DFT results

Q: What does r2SCAN give for YAgO (Cmce)?
A: The 44 component of the elastic stiffness tensor in Voigt notation is 43.0 GPa, the 55 component of the elastic stiffness tensor in Voigt notation is 16.1 GPa and the 66 component of the elastic stiffness tensor in Voigt notation is 16.1 GPa.

Q: What does r2SCAN give for Zn2MgBi3O8 (P-1)?
A: The 44 component of the elastic stiffness tensor in Voigt notation is 35.5 GPa, the 55 component of the elastic stiffness tensor in Voigt notation is 36.2 GPa, the 66 component of the elastic stiffness tensor in Voigt notation is 41.3 GPa, the 14 component of the elastic stiffness tensor in Voigt notation is -5.9 GPa, the 15 component of the elastic stiffness tensor in Voigt notation is 8.8 GPa and the 16 component of the elastic stiffness tensor in Voigt notation is -9.5 GPa.

Q: What does r2SCAN give for Mn3Pt4Ga (I4/mmm)?
A: The 11 component of the elastic stiffness tensor in Voigt notation is 263 GPa, the 12 component of the elastic stiffness tensor in Voigt notation is 141 GPa, the 13 component of the elastic stiffness tensor in Voigt notation is 148 GPa, the 33 component of the elastic stiffness tensor in Voigt notation is 265 GPa, the 44 component of the elastic stiffness tensor in Voigt notation is 95.0 GPa and the 66 component of the elastic stiffness tensor in Voigt notation is 112 GPa.

Q: What does r²SCAN+rVV10 give for AgB2F8 (C2/m) (remark: elastically unstable)?
A: The 44 component of the elastic stiffness tensor in Voigt notation is -4.4 GPa, the 55 component of the elastic stiffness tensor in Voigt notation is 25.7 GPa, the 66 component of the elastic stiffness tensor in Voigt notation is 2.3 GPa, the 15 component of the elastic stiffness tensor in Voigt notation is -11.7 GPa, the 25 component of the elastic stiffness tensor in Voigt notation is 25.6 GPa and the 35 component of the elastic stiffness tensor in Voigt notation is -2.4 GPa.

Task: estimate the r2SCAN result for AuPt2Y (P4/mmm).
Answer: 11 component of the elastic stiffness tensor in Voigt notation 220 GPa, 12 component of the elastic stiffness tensor in Voigt notation 146 GPa, 13 component of the elastic stiffness tensor in Voigt notation 126 GPa, 33 component of the elastic stiffness tensor in Voigt notation 248 GPa, 44 component of the elastic stiffness tensor in Voigt notation 50.1 GPa and 66 component of the elastic stiffness tensor in Voigt notation 80.2 GPa

Q: What does r2SCAN give for Cu2Mg2Sc3 (Cmmm)?
A: The 11 component of the elastic stiffness tensor in Voigt notation is 81.7 GPa, the 12 component of the elastic stiffness tensor in Voigt notation is 58.9 GPa, the 13 component of the elastic stiffness tensor in Voigt notation is 59.8 GPa, the 22 component of the elastic stiffness tensor in Voigt notation is 96.3 GPa, the 23 component of the elastic stiffness tensor in Voigt notation is 30.2 GPa and the 33 component of the elastic stiffness tensor in Voigt notation is 81.9 GPa.

Q: What does r2SCAN give for Ga3AgCa4 (Pmm2)?
A: The 44 component of the elastic stiffness tensor in Voigt notation is 31.0 GPa, the 55 component of the elastic stiffness tensor in Voigt notation is 21.4 GPa and the 66 component of the elastic stiffness tensor in Voigt notation is 35.5 GPa.

Q: What does r2SCAN give for YSeS (P21/c)?
A: The 11 component of the elastic stiffness tensor in Voigt notation is 171 GPa, the 12 component of the elastic stiffness tensor in Voigt notation is 52.6 GPa, the 13 component of the elastic stiffness tensor in Voigt notation is 47.6 GPa, the 22 component of the elastic stiffness tensor in Voigt notation is 121 GPa, the 23 component of the elastic stiffness tensor in Voigt notation is 49.2 GPa and the 33 component of the elastic stiffness tensor in Voigt notation is 118 GPa.

Task: estimate the r²SCAN+rVV10 result for C6H16Br4Cu2N2 (P21/c).
Answer: 11 component of the elastic stiffness tensor in Voigt notation 30.8 GPa, 12 component of the elastic stiffness tensor in Voigt notation 17.2 GPa, 13 component of the elastic stiffness tensor in Voigt notation 13.5 GPa, 22 component of the elastic stiffness tensor in Voigt notation 38.0 GPa, 23 component of the elastic stiffness tensor in Voigt notation 11.8 GPa and 33 component of the elastic stiffness tensor in Voigt notation 37.2 GPa

Q: What does r²SCAN+U give for Ba3Mn2ZrO9 (P63/mmc)?
A: The 11 component of the elastic stiffness tensor in Voigt notation is 261 GPa, the 12 component of the elastic stiffness tensor in Voigt notation is 83.1 GPa, the 13 component of the elastic stiffness tensor in Voigt notation is 79.9 GPa, the 33 component of the elastic stiffness tensor in Voigt notation is 294 GPa and the 44 component of the elastic stiffness tensor in Voigt notation is 75.7 GPa.

Q: What does r2SCAN give for Ga5CuNi6 (Cmmm)?
A: The 11 component of the elastic stiffness tensor in Voigt notation is 287 GPa, the 12 component of the elastic stiffness tensor in Voigt notation is 79.3 GPa, the 13 component of the elastic stiffness tensor in Voigt notation is 176 GPa, the 22 component of the elastic stiffness tensor in Voigt notation is 279 GPa, the 23 component of the elastic stiffness tensor in Voigt notation is 172 GPa and the 33 component of the elastic stiffness tensor in Voigt notation is 178 GPa.

Q: What does r2SCAN give for Cr2MnK2S6 (C2/m)?
A: The 44 component of the elastic stiffness tensor in Voigt notation is 20.3 GPa, the 55 component of the elastic stiffness tensor in Voigt notation is 20.3 GPa, the 66 component of the elastic stiffness tensor in Voigt notation is 42.9 GPa, the 15 component of the elastic stiffness tensor in Voigt notation is -10.2 GPa, the 25 component of the elastic stiffness tensor in Voigt notation is 9.3 GPa and the 35 component of the elastic stiffness tensor in Voigt notation is -0.7 GPa.